PBEsol on r2SCAN geometries gives Hf migration by the vacancy mechanism in NbAl3 (I4/mmm) (on Al's site, paired with a vacancy of Al) (remark: not checked against measurements; an upper bound; activation energies built on it missed their lab check) a migration energy in the (001) plane of 1.24 eV, an upper bound on the barrier to 3D long-range migration, E_m of 1.71 eV and a highest transition-state energy among the impurity hops, referenced to the ground-state impurity–vacancy complex of 0.46 eV.